compound	case	functional	remark	lower end of the estimated range of log10 of the TiN(100) versus SiO2 uptake-rate ratio at 150 °C	lower end of the estimated range of log10 of the TiN(100) versus SiO2 uptake-rate ratio at 250 °C	lower end of the estimated range of log10 of the TiN(100) versus SiO2 uptake-rate ratio at 350 °C	upper bound of the log10 uptake-rate ratio of TiN(100) to SiO2 at 150 °C	upper bound of the log10 uptake-rate ratio of TiN(100) to SiO2 at 250 °C	upper bound of the log10 uptake-rate ratio of TiN(100) to SiO2 at 350 °C
bare (100) face of TiN vs. amorphous SiO2 with 4.1 OH per nm²	initial uptake of bis(cyclopentadienyl)ruthenium with no inhibitor, precursor at 10 Pa	transition-state theory on r²SCAN+rVV10 (no better than guessing on published processes)	this method missed its lab check on sticking probabilities; first steps on ideal surfaces, not a film's selectivity; one patch of a glass that a learned potential made; the limits are for a further step that takes 1 s or no time; the slab has a lower form; this approach missed its lab check on selectivity; uptake on TiN(100) may be too high	6.5	4.5	3.1	12.5	9.3	7.2